First-principles data

| crystal | case | functional | remark | result |
|---|---|---|---|---|
| SiO2 on the polar faces of 4H-SiC | Si atom (bonded to 3 C at 1.87 to 1.90 Å and 1 S at 2.27 Å; bonded to the added S; 0.8 Å into the 4H-SiC from the interface at the Si face (0001) of 4H-SiC) at a Si dangling bond (backed by three C) with added SH (charge 0; 0.8 Å into the amorphous SiO2 from the interface at the Si face (0001) of 4H-SiC) in a stack | PBEsol ΔSCF on HSE06 geometries | atoms' shifts narrowly missed their lab check; one small model of the interface; the frozen core made Si's shifts 12% too large in test molecules | Si 2p core-level shift (CLS) referenced to the same atom in the defect-free cell 0.91 eV; Si 2p ΔBE, initial-state part (with defect minus without, same atom) 1.09 eV; final-state contribution to the Si 2p core-level shift relative to the same atom without the defect -0.18 eV |
| nitrided SiO2 layer on (001)-oriented Si | Si atom (bonded to 2 N at 1.73 to 1.75 Å and 2 Si at 2.34 to 2.36 Å; bonded to the added N; 1.2 Å into the Si from the interface) at a regular Si-Si bond with added NH (charge 0; 0.8 Å into the Si from the interface) in a stack | r²SCAN ΔSCF on HSE06 geometries | atoms' shifts narrowly missed their lab check; one small model of the interface; the frozen core made Si's shifts 12% too large in test molecules | Si 2p binding energy minus its mean over interior atoms of the silicon without the defect 1.13 eV |